Computed values

r2SCAN+rVV10 predicts that LiSrBi [Pnma, #62] has a magnetic moment per atom of 0.00 μB/atom.
PBEsol gives BN: monolayer hexagonal BN with 1 C and 1 O added, and 3 B removed, structure 5c03ec a total energy change from the initial state of -9.69 eV.
DFT (PBE) gives SrRu2Ge2 [I4/mmm, #139] a mass per unit volume of 7.36 g/cc, an energy relative to the most stable decomposition products of -123 meV/atom, an E_coh of 4.99 eV atom⁻¹ and an electronic density of states at the Fermi level N(EF) of 0.40 per eV per atom.
DFT (r2SCAN) gives KLiZnO2 [C2/m, #12] a V/N of 12.7 Å3/atom.